First-principles data

KNi$_{2}$P$_{2}$ (#139) | r2SCAN+rVV10 | volume: 18.1 Å³/atom
Na$_{3}$NiO$_{3}$ (#36) | r2SCAN | volume: 13.0 Å³/atom
K$_{2}$CoSe$_{2}$ (#71) | PBEsol | volume: 25.1 Å³/atom
NaBi2FeS5 (P2/m) | r2SCAN | volume: 24.7 Å³/atom